Calculated properties

| Compound | Space group | Functional | Formation enthalpy [eV/atom] |
|---|---|---|---|
| Pt2Mo-type VNi2 | - | vdW-DF-cx | -0.28 |
| Ba2Ag5BiSe5S | Cm | BEEF-vdW | -0.76 |
| Rh2NiAl3 | P4/mmm | DFT-r2SCAN | -0.99 |
| Al2B4AsP5 | Cm | DFT-HSE06 | -0.26 |